First-principles data

r2SCAN+rVV10 run on Cd0.25Zn0.75SnAs2 (I-42d), random alloy finished: mixing enthalpy ΔH_mix = 4.7 meV/atom, alloy interaction parameter = 0.101 eV per shared site, ρ = 5.59 g cm⁻³, relative volume deviation from Vegard's law = 0.0 %
DFT (r2SCAN) run on Ir₀.₃₇₅Ti₀.₆₂₅O₂ (Pbca), random alloy finished: mixing enthalpy ΔH_mix = 38.5 meV/atom, alloy interaction parameter = 0.492 eV per shared site, total spin moment per atom = 0.00 μB/atom, ρ = 6.77 g cm⁻³, relative volume deviation from Vegard's law = 0.1 %